Calculated properties

crystal, symmetry, theory, computed smallest direct gap [eV]
ordered Ga0.5In0.5BN2, Cm, PBE0, 3.945